Calculated properties

- SiH2I2* → SiH2I* + I* over Si-terminated CoSi2(111) in the presence of 3.4 acetylacetonate (acac) per nm², 1.49 nm² cell, acac: acetylacetonate: rev-vdW-DF2 (remark: the layer has a lower arrangement that the search missed; the surface itself rearranges; counts from the reactant's rearranged layer; the top may be too high, as its layer is in a higher form than the reactant's; the barrier may be too low, as DFT didn't follow the whole path; a lower path may have been missed) Si-I separation at the saddle point for the dissociating bond 2.75 angstrom, ν_imag of the transition state (magnitude, slab frozen) 153 1/cm, Q_ads^TS (Bader, net) -0.21 e, ZPE difference between transition state and initial state 0.01 eV
- Si dangling bond (backed by three O) with added H near the interface of SiO2 on Si(001) under 1.5% biaxial tension, distance from interface 2 into the amorphous SiO2: 3.6 Å: HSE06 (remark: one site in one model) spin-only total magnetic moment of the supercell, charge state 0 0.00 μ_B
- bare GaN(10-10) slab with one Mg replacing the nearest like top-layer atom that is not bonded to the active site, reaction NH3(g) → NH2* + H* (dissociative adsorption; NH2 goes to the Ga atom and H to the N atom) at two bonded surface atoms (bare Ga and bare N), A = 1.32 nm² per surface cell: transition-state theory on RPBE//r²SCAN+rVV10 (remark: r2SCAN+rVV10 missed its lab check on barriers) log10 r (r in s⁻¹ per free site), from the gas phase at 1 Torr and 1100 °C 3.1
- Zr_Mo–H_ad complex in free-standing monolayer 2H-MoTe2: r²SCAN+rVV10 (remark: the same atoms are lower as another defect; not checked against measurements) formation energy when neutral (from hcp Zr, H2 gas and bcc Mo) -0.67 eV
- ZrSSe (S-Zr-Se from the bottom) on GaSe bilayer in AbbA AcB stacking, atomic planes listed from the bottom, A/B/C for anions, layers strained to share one in-plane unit cell: optB86b-vdW (remark: not checked against measurements) Δφ (electrostatic potential in vacuum, above minus below) -195.4 mV
- reaction 5 Ti(N(CH3)2)2Cl2(g) + 13 SiH3CH3(g) → Ti5Si3(s) + 10 CH3NCH2(g) + 10 SiH3Cl(g) + 3 H2(g) + 13 CH4(g): CCSD(T) with measured sublimation enthalpies and rev-vdW-DF2's formation energy of the solid ΔrH(298 K) 11.14 eV
- bixbyite In2O3 (space group Ia-3), pair made of a vacancy on the In sublattice and a Ga atom occupying an In lattice site, at In sites with 6 O neighbors (average 2.18 Å) and 6 O neighbors (average 2.19 Å), spin moment 1 μB in the -2 charge state and 0 μB in the -3 charge state, with the -2 charge state in a metastable structure: HSE06 (remark: one charge is never the lowest (negative U); the carrier changes its orbital on the way; the host also self-traps holes; such barriers missed their lab check, and real ones can be far lower) nonradiative hole capture barrier in the Marcus approximation, charge state -3 before capture 0.12 eV
- gas-phase reaction CH3CH2NCH2 → C2H5 + CH2N: ωB97M-V//PBE0-D3(BJ) reaction enthalpy ΔrH at T = 298 K 304.5 kJ mol⁻¹
- HfN (space group Fm-3m): PBEsol on rescaled r²SCAN geometries (remark: not checked against measurements) ballistic conductance per cross-sectional area of the bulk crystal for [10-1] transport at 300 K 1.17 ×10¹⁵ S/m²
- amorphous mixed oxide of indium, gallium and zinc in the atomic proportions 5:1:6, O atom (bonded to 1 In and 3 Zn at 1.97 to 2.10 Å), quenched structure 5, no defects: HSE06 on r²SCAN geometries (remark: such values missed their lab check; a learned potential made the glass) ¹⁷O quadrupolar coupling constant C_Q -3.08 MHz
- single interstitial Si atom in a-TiN, starting positions at the largest voids, after relaxation, mean over sites: r2SCAN (remark: not checked against measurements; a learned potential made the glass; the glass settled further at some sites) solution energy with bulk silicon as the reference state 0.62 eV
- Ti2CN (space group I41/amd), vacancy-mediated migration of Pd, ordered alloy, substitutional on the Ti site, paired with a Ti vacancy: PBEsol on r²SCAN geometries (remark: the same calculation in r2SCAN missed its lab check; diffusion in real samples may be far faster) Ea for diffusion, equilibrium cv, vs. bulk Ti 9.61 eV